DFT results

Compound; Symmetry; System; Theory; Result; measured
CaMgNiGe2 (calcium magnesium nickel germanide); I-4m2, tetragonal; Sc on the Ca site (Sc_Ca), 1 in 5; DFT-r2SCAN; "lattice constant a 4.060 Å; lattice constant c 10.97 Å; mean distance from the doped site to its 16 nearest neighbours 3.240 Å; change in volume per atom -2.237 %"; -
TiSiC2; P-4m2, tetragonal; P on the C site (P_C), 3.12% P; DFT-r2SCAN; "lattice constant a 3.201 Å; lattice constant c 4.657 Å; mean distance from the doped site to its 4 nearest neighbours 2.292 Å; change in volume per atom 1.641 %"; -
Ti2Nb2CN3; C2/m; -; DFT-r2SCAN; "lattice constant a 10.18 Å; lattice constant b 3.071 Å; lattice constant c 5.367 Å; β of the conventional cell 99.91 °"; -
Sn2Sb3O10; C2/m, monoclinic; -; DFT-r2SCAN; "lattice constant a 5.458 Å; lattice constant b 14.51 Å; lattice constant c 5.094 Å; density 6.316 g/cm³; mean distance to the nearest neighbour 2.039 Å; β of the conventional cell 96.07 °"; -
chalcopyrite magnesium silicon arsenide; I-42d, tetragonal; Sc on the Mg site (Sc_Mg), 1 in 16; DFT-r2SCAN; "lattice constant a 5.936 Å; lattice constant c 10.64 Å; mean distance from the doped site to its 4 nearest neighbours 2.658 Å; change in volume per atom 0.199 %"; -
TaS2; R-3m; Ag substituting for Ta, 1 in 8; r2SCAN+D3(BJ); "lattice constant a 3.423 Å; lattice constant c 35.51 Å; mean distance from the doped site to its 6 nearest neighbours 2.555 Å; change in volume per atom 2.135 %"; -
Sn2OFBr; C2/m, monoclinic; In on the Sn site (In_Sn), 1 in 12; DFT-PBEsol; "lattice constant a 5.636 Å; lattice constant b 12.31 Å; lattice constant c 5.669 Å; mean distance from the doped site to its 4 nearest neighbours 2.325 Å; change in volume per atom -0.375 %"; -
Y-Zn-Al compound Y4ZnAl; -; film with its surfaces parallel to the (101) planes, about 10 Å thick; DFT-PBEsol; "lattice constant a 3.512 Å; lattice constant b 12.91 Å; mean distance to the nearest neighbour 3.034 Å; height between the outermost atoms 8.835 Å"; -
Rb2NaRhF6; Fm-3m; -; DFT-HSE06; "lattice constant a 8.547 Å; density 4.370 g/cm³; mean distance to the nearest neighbour 2.220 Å; shortest distance between two atoms 1.979 Å"; a = 8.492 Å (elpasolite, powder), density = 4.42 g/cm³ (elpasolite, powder)
HgZn3Se4; Pmn21; Cd substituting for Zn (site 2 of 2), 4.17% Cd; DFT-HSE06; "lattice constant a 8.233 Å; lattice constant b 7.124 Å; lattice constant c 6.755 Å; mean distance from the doped site to its 4 nearest neighbours 2.633 Å; change in volume per atom 0.698 %"; -
Sn2Ge3 (tin germanide); C2/m, monoclinic; Si on the Ge site (Si_Ge) (site 2 of 3), 1 in 18; DFT-PBEsol; "lattice constant a 7.356 Å; lattice constant b 4.255 Å; lattice constant c 17.67 Å; mean distance from the doped site to its 4 nearest neighbours 2.492 Å; change in volume per atom -0.471 %"; -
Mg-Ir-Ni-In compound Mg4IrNiIn2; P-6m2, hexagonal; Al on the Mg site (Al_Mg) (next to 3 In, 3 Ir, 4 Mg and 1 Ni), 25% Al; DFT-r2SCAN; "lattice constant a 4.521 Å; lattice constant c 8.253 Å; mean distance from the doped site to its 11 nearest neighbours 2.900 Å; change in volume per atom -3.209 %"; -
Nb5As4 (niobium arsenide); I4/m, tetragonal; vanadium on the Nb site (12-fold site), 1 in 15; DFT-r2SCAN; "lattice constant a 9.844 Å; lattice constant c 3.471 Å; mean distance from the doped site to its 12 nearest neighbours 2.833 Å; change in volume per atom -0.964 %"; -
CaAl2O4; P21/m; Pt substituting for Al (site 2 of 2), 6.25% Pt; DFT-r2SCAN; "lattice constant a 5.578 Å; lattice constant b 3.830 Å; lattice constant c 7.054 Å; mean distance from the doped site to its 6 nearest neighbours 2.068 Å; change in volume per atom 2.212 %"; -
Ga3AlP2As2; Pm, monoclinic; -; DFT-r2SCAN; "lattice constant a 5.560 Å; lattice constant b 3.933 Å; lattice constant c 7.869 Å"; -
In2Ga2P3As; P3m1, trigonal; -; DFT-r2SCAN; "lattice constant a 4.038 Å; lattice constant c 26.74 Å"; -